Simulation summary

According to RPBE//rev-vdW-DF2, the reaction SiSiSi* → Si2* + Si* on Rh(211) (remark: not checked against measurements; an adsorbate's atoms are at most weakly bonded to each other) has a reaction energy for separately adsorbed reactants and products of -0.23 eV. According to rev-vdW-DF2//r2SCAN+rVV10, the reaction [C4H12NSi]* + Mo(cht)(CO)3 → [C4H12NSi]Mo(cht)(CO)2* + CO (Mo(cht)(CO)3 = tricarbonyl(cycloheptatriene)molybdenum) at a full inhibitor layer of bis(dimethylamino)dimethylsilane (bound by SiMe2(NMe2)2 + H* → SiC4H12N* + C2H7N; 1.8 per nm²), less one molecule per cell, on amorphous Al2O3 surface with an OH density of 7.2 nm⁻² (in-plane cell area 1.11 nm²) (remark: not checked against measurements; from a constrained structure, not a true saddle; one patch of a glass that a learned potential made; the constraint may raise the top; the slab has a lower form) has an ETS relative to the separated reactants of 0.91 eV and an Ea from the adsorbed state of 1.78 eV. According to transition-state theory on ωB97M(2)//PBE0-D3(BJ), the gas-phase reaction Rh(EtCp)(chd) + NH3 → Rh(NH2)(chd) + EtCpH (chd: 1,3-cyclohexadiene) (remark: not checked against measurements; the saddle lies below the separated products; the barrier from the reactants' complex may be much higher) has a log10 of the rate per molecule in s⁻¹ at a co-reactant partial pressure of 100 Pa and 200 °C of -17.6, a log10 of the rate per molecule in s⁻¹ at a co-reactant partial pressure of 100 Pa and 300 °C of -14.2 and a log10 of the rate per molecule in s⁻¹ at a co-reactant partial pressure of 100 Pa and 400 °C of -11.7. According to CCSD(T)//ωB97X-D3(BJ), vapor-phase Mo(CO)(PF3) splitting into neutral Mo(CO) and PF3 fragments (remark: not checked against measurements; some of this molecule's thresholds have a large triples correction; a ground state's spin is unsure) has a bond dissociation energy D_0 of 1.60 eV.